DFT results

[PBEsol + Boltzmann transport with a constant mean free path] BaMg2Pb2 (P4/nmm), r2SCAN structure (remark: not checked against measurements): transverse orbital magnetoresistance ratio averaged over three axes for field times mean free path of 100 T nm = 2.7 %, transverse orbital magnetoresistance ratio averaged over three axes for field times mean free path of 1000 T nm = 120 %, longitudinal orbital MR ratio [ρ(B) − ρ(0)]/ρ(0) at Bℓ = 100 T nm, three-axis mean = 0.97 %, longitudinal orbital MR ratio [ρ(B) − ρ(0)]/ρ(0) at Bℓ = 1000 T nm, three-axis mean = 16 %
[HSE06 + Boltzmann transport with a constant mean free path] NiPdSi (P-62m, no. 189), r2SCAN structure (remark: not checked against measurements): transverse orbital magnetoresistance ratio averaged over three axes for field times mean free path of 100 T nm = 1.3 %, transverse orbital magnetoresistance ratio averaged over three axes for field times mean free path of 1000 T nm = 49 %, longitudinal orbital MR ratio [ρ(B) − ρ(0)]/ρ(0) at Bℓ = 100 T nm, three-axis mean = 0.40 %, longitudinal orbital MR ratio [ρ(B) − ρ(0)]/ρ(0) at Bℓ = 1000 T nm, three-axis mean = 11 %
[HSE06 + Boltzmann transport with a constant mean free path] Ru₂B₃ (P6₃/mmc, no. 194), r2SCAN structure (remark: not checked against measurements): transverse orbital magnetoresistance ratio averaged over three axes for field times mean free path of 100 T nm = 0.29 %, transverse orbital magnetoresistance ratio averaged over three axes for field times mean free path of 1000 T nm = 14 %, longitudinal orbital MR ratio [ρ(B) − ρ(0)]/ρ(0) at Bℓ = 100 T nm, three-axis mean = 0.020 %, longitudinal orbital MR ratio [ρ(B) − ρ(0)]/ρ(0) at Bℓ = 1000 T nm, three-axis mean = 0.84 %
[PBEsol + Boltzmann transport with a constant mean free path] C14 Laves phase CaCd₂, r2SCAN structure (remark: not checked against measurements): transverse orbital magnetoresistance ratio averaged over three axes for field times mean free path of 100 T nm = 4.8 %, transverse orbital magnetoresistance ratio averaged over three axes for field times mean free path of 1000 T nm = 82 %, longitudinal orbital MR ratio [ρ(B) − ρ(0)]/ρ(0) at Bℓ = 100 T nm, three-axis mean = 1.9 %, longitudinal orbital MR ratio [ρ(B) − ρ(0)]/ρ(0) at Bℓ = 1000 T nm, three-axis mean = 23 %
[LAK + Boltzmann transport with a constant mean free path] YPdSn (Pnma), r2SCAN structure, axes b < a < c (remark: not checked against measurements): transverse orbital magnetoresistance ratio averaged over three axes for field times mean free path of 100 T nm = 2.4 %, transverse orbital magnetoresistance ratio averaged over three axes for field times mean free path of 1000 T nm = 47 %, longitudinal orbital MR ratio [ρ(B) − ρ(0)]/ρ(0) at Bℓ = 100 T nm, three-axis mean = 1.4 %, longitudinal orbital MR ratio [ρ(B) − ρ(0)]/ρ(0) at Bℓ = 1000 T nm, three-axis mean = 25 %
[HSE06 + Boltzmann transport with a constant mean free path] LiSrGe₂ (Pnma, no. 62), r2SCAN structure, axes b < a < c (remark: not checked against measurements): transverse orbital magnetoresistance ratio averaged over three axes for field times mean free path of 100 T nm = 0.75 %, transverse orbital magnetoresistance ratio averaged over three axes for field times mean free path of 1000 T nm = 37 %, longitudinal orbital MR ratio [ρ(B) − ρ(0)]/ρ(0) at Bℓ = 100 T nm, three-axis mean = 0.47 %, longitudinal orbital MR ratio [ρ(B) − ρ(0)]/ρ(0) at Bℓ = 1000 T nm, three-axis mean = 14 %
[LAK + Boltzmann transport with a constant mean free path] LaNi₂Al₃ (Cmcm, no. 63), r2SCAN structure, axes c < b < a (remark: not checked against measurements): transverse orbital magnetoresistance ratio averaged over three axes for field times mean free path of 100 T nm = 1.9 %, transverse orbital magnetoresistance ratio averaged over three axes for field times mean free path of 1000 T nm = 52 %, longitudinal orbital MR ratio [ρ(B) − ρ(0)]/ρ(0) at Bℓ = 100 T nm, three-axis mean = 1.1 %, longitudinal orbital MR ratio [ρ(B) − ρ(0)]/ρ(0) at Bℓ = 1000 T nm, three-axis mean = 17 %
[PBEsol + Boltzmann transport with a constant mean free path] La₃Sn₇ (Cmmm, no. 65), r2SCAN structure, axes a < c < b (remark: not checked against measurements): transverse orbital magnetoresistance ratio averaged over three axes for field times mean free path of 100 T nm = 7.6 %, transverse orbital magnetoresistance ratio averaged over three axes for field times mean free path of 1000 T nm = 130 %, longitudinal orbital MR ratio [ρ(B) − ρ(0)]/ρ(0) at Bℓ = 100 T nm, three-axis mean = 3.7 %, longitudinal orbital MR ratio [ρ(B) − ρ(0)]/ρ(0) at Bℓ = 1000 T nm, three-axis mean = 41 %